Calculated properties

EuTiO₃Br in C2/m was studied in r2SCAN, where its effective density of states at the valence band edge at 300 K equals 2.4e+20 cm^-3, its splitting between the top valence band and the next same-spin band equals 0.00 eV and its magnitude of the VBM offset between spin channels equals 0.42 eV.

Within r2SCAN+rVV10, RbCuRhCl₆ in C2 is found to have an effective density of states at the valence band edge at 300 K of 2.9e+20 cm^-3, a splitting between the top valence band and the next same-spin band of 0.15 eV and a magnitude of the VBM offset between spin channels of 0.17 eV.